At the r2SCAN+rVV10 level, Ti-doped antipolar orthorhombic Pbca HfO2 with 6.25% of the cation sites occupied by Ti (epitaxially strained to the (001) plane of the polar phase at +3% biaxial strain, in its own lowest-energy orientation, single Hf30Ti2O64 SQS) shows an ECN(Ti) of 5.9, an average bond distance of Ti to its bonded neighbors of 2.049 Å, an ECN(Hf) of 6.8, an average bond distance of Hf to its bonded neighbors of 2.153 Å, an ECN(O) of 3.4 and an average bond distance of O to its bonded neighbors of 2.142 Å.